DFT results

| Compound | Case | Theory | Remark | d_avg of the bonds involved in the stretching mode [Å] | Cartesian force constant of the bonded pair projected onto the bond axis [eV/Å²] |
|---|---|---|---|---|---|
| α-cristobalite SiO2(101) with 4.9 single silanols per nm² | band of the Si-H stretch of SiH3 bonded to O (2 modes per cell) at the reacting site after the step Hf-O-H* + SiH3(NiPr2) → Hf-O-SiH3* + HNiPr2 (earlier: HfCl4 binds at O-H and loses Cl as HCl, then H2O replaces the grafted group's Cl with OH, releasing HCl (three times)), 1.6 nm² cell | r2SCAN+rVV10 | the product may have lower forms | 1.482 | 16.7 |
| Si(100)-(2×1), with one H on each dimer atom | band of the Si-H stretch of SiH bonded to three Si (2 modes per cell) at the reacting site after the step Si-H* + RuCp2 → Si-Ru(C5H5)* + CpH, 1.2 nm² cell | r2SCAN+rVV10 | the product may have lower forms | 1.496 | 15.7 |